r2SCAN gives the (11-20) surface of CuAuV4C2 (space group P-6m2, #187) (slab thickness = 5.8 Å) a density of states within about 0.2 eV of the Fermi level of 0.853 states/eV per atom.
r2SCAN+SOC predicts that the (010) surface of Pt2Mg5Ba (space group Immm, #71) (slab thickness = 12.2 Å) has a density of states within about 0.2 eV of the Fermi level of 0.521 states/eV per atom.
HSEsol gives the (100) surface of Ni2PtRu3 (space group Pmma, #51) (slab thickness = 5.6 Å) a density of states within about 0.2 eV of the Fermi level of 0.945 states/eV per atom.
rev-vdW-DF2 predicts that the (100) surface of AgAu4Pd4 (space group I4/mmm, #139) (slab thickness = 8.4 Å) has a density of states within about 0.2 eV of the Fermi level of 0.958 states/eV per atom.
HSE06 predicts that Rh5V4 (space group I4/mmm, #139) has a density of states within about 0.2 eV of the Fermi level of 0.804 states/eV per atom.
r2SCAN gives the (010) surface of SrCu2In5 (space group C2/m) (7.8 Å film) a density of states within about 0.2 eV of the Fermi level of 0.466 states/eV per atom.
PBEsol gives the (110) surface of Ba4SbS2 (space group Cmcm, #63) (slab thickness = 8.9 Å) a density of states within about 0.2 eV of the Fermi level of 0.747 states/eV per atom.
r2SCAN gives the (11-20) surface of Sc2In2S (space group R-3m) (7.0 Å film) (remark: doubtful) a density of states within about 0.2 eV of the Fermi level of 0.614 states/eV per atom.
optPBE-vdW predicts that the (110) surface of CdSn3Se4 (space group P4/mmm) (14.7 Å film) has a density of states within about 0.2 eV of the Fermi level of 0.060 states/eV per atom.
optB88-vdW predicts that Sn2Ir3Ti2 (space group R3m, #160) has a density of states within about 0.2 eV of the Fermi level of 1.074 states/eV per atom.
HSE06 gives the (100) surface of Rh3FeSc4 (space group I4/mmm, #139) (slab thickness = 4.5 Å) a density of states within about 0.2 eV of the Fermi level of 0.505 states/eV per atom, a spin polarisation near the Fermi level of -2.43 % and a largest spin moment on one atom of 2.977 μB.
HSE06 predicts that the (001) surface of HT-TiPtGe (space group Pnma) (15.0 Å film) has a density of states within about 0.2 eV of the Fermi level of 0.251 states/eV per atom.
r2SCAN gives the (110) surface of AlCo2Mo (space group Fm-3m, #225) (slab thickness = 4.1 Å) (remark: doubtful) a density of states within about 0.2 eV of the Fermi level of 0.552 states/eV per atom.
optPBE-vdW gives the (100) surface of Tl2CuAgCl6 (space group I4/mmm, #139) (slab thickness = 13.7 Å) a density of states within about 0.2 eV of the Fermi level of 0.226 states/eV per atom.
r2SCAN predicts that the (11-20) surface of HfNbCSn (space group P63mc, #186) (slab thickness = 8.1 Å) has a density of states within about 0.2 eV of the Fermi level of 0.468 states/eV per atom.
HSE06 gives the (110) surface of RhPt5 (space group P4/mmm) (5.8 Å film) a density of states within about 0.2 eV of the Fermi level of 0.956 states/eV per atom.
r2SCAN gives the (100) surface of Ni5Fe2 (space group C2/m, #12) (slab thickness = 10.0 Å) a density of states within about 0.2 eV of the Fermi level of 0.924 states/eV per atom, a spin polarisation near the Fermi level of -71.63 % and a largest spin moment on one atom of 3.006 μB.
vdW-DF3-opt2 predicts that the (11-20) surface of AgSrBa2 (space group R3m, #160) (slab thickness = 9.0 Å) has a density of states within about 0.2 eV of the Fermi level of 1.438 states/eV per atom.
HSE06 predicts that the (100) surface of β-ZrSi (slab thickness = 9.3 Å) has a density of states within about 0.2 eV of the Fermi level of 0.564 states/eV per atom.
LDA predicts that a free-standing 2D crystal of PtCoSe4 (space group P2/m, #10) (1 ML) has a density of states within about 0.2 eV of the Fermi level of 0.940 states/eV per atom.
r2SCAN gives the (10-10) surface of CrNbP (space group P-62m, #189) (slab thickness = 5.5 Å) a density of states within about 0.2 eV of the Fermi level of 0.613 states/eV per atom, a spin polarisation near the Fermi level of 17.10 % and a largest spin moment on one atom of 2.618 μB.
r2SCAN predicts that FeYB (space group P4/nmm, #129) has a density of states within about 0.2 eV of the Fermi level of 0.710 states/eV per atom, a spin polarisation near the Fermi level of -42.07 % and a largest spin moment on one atom of 1.255 μB.
r2SCAN+rVV10 gives the (11-20) surface of ZrHfCS (space group R3m, #160) (slab thickness = 6.7 Å) a density of states within about 0.2 eV of the Fermi level of 0.427 states/eV per atom.
r2SCAN+SOC gives the (101) surface of Lu2Cu2In (space group P4/mbm) (9.8 Å film) (remark: doubtful) a density of states within about 0.2 eV of the Fermi level of 0.650 states/eV per atom.